When the arsenic-iron pair (As_{N}–Fe_{Ga}) in wurtzite gallium mononitride (P6_3mc) (charge +1, spin 2, about C3v symmetry, nucleus: Ga with 3 N at 1.92 to 1.93 Å and 1 As at 2.32 Å, 3.83 Å from the atom with the most spin, mean of 3 alike) is calculated with HSE06 (remark: may be spin-contaminated), the ⁶⁹Ga quadrupole coupling constant is 22.3 MHz, the EFG asymmetry (Vxx − Vyy)/Vzz is 0.43, the spin density integrated over the atom's Voronoi cell is 0.005 electrons, the l = 0 projected spin population in the atom's PAW sphere is 0.002 electrons, the atomic p spin population ρp (PAW sphere) is 0.005 electrons and the integrated d spin density inside the atomic PAW sphere is -0.001 electrons.